Task: estimate the r2SCAN+rVV10 result for the reaction HfI4 → HfI3* + I* at a full inhibitor layer of butanethiol (bound by BuSH → C4H9S* + ½ H2; 6.1 per nm²) on bare Cu(111) (1.48 nm² cell) (remark: an inhibitor lifts off the surface, over an unknown barrier; an unconfirmed saddle; includes a rearrangement of the surface; the inhibitors move aside, over an unknown barrier).
Answer: transition-state Bader charge of the reacting Cu atom 0.07 e, transition-state Bader charge of the reacting Hf atom 2.04 e and transition-state Bader charge of the reacting I atom -0.55 e